We ran rev-vdW-DF2 on adsorbed AlH(CH3) on the Al-terminated γ-phase TiAl(110) slab with a preadsorbed Ti coverage of 19.0 nm⁻² (1.37 nm² cell) (remark: the surface itself rearranges; the layer rearranges into a lower form than its reference; an adsorbed state may be short-lived) and found that its adsorption-induced work function change is -0.06 eV and its highest-frequency harmonic mode of the adsorbate is 2883 cm^-1.
We ran r²SCAN+rVV10 on ClF3 on clean Al(111) (coverage 0.91 per nm², reacted: split into Cl (on Al) and 3 × F (on Al), 3 Cl-F bonds opened) and found that its work function change upon adsorption is 0.69 eV.
When SiH3SiH2SiH2 adsorbed on Si-terminated NbSi2(10-12) precovered with 6.5 Br per nm² (1.53 nm² cell) is calculated with rev-vdW-DF2 (remark: the surface itself rearranges; an adsorbed state may be short-lived), the adsorption-induced work function change is -0.09 eV and the highest-frequency harmonic mode of the adsorbate is 2180 cm^-1.
When SiH3SiH2SiH2 on the Sc/Si-terminated ScSi(010) surface (c < a < b setting) is calculated with rev-vdW-DF2 (remark: an adsorbate has partly split), the adsorption-induced work function change at a coverage of one adsorbate per 1.16 nm² is 0.91 eV.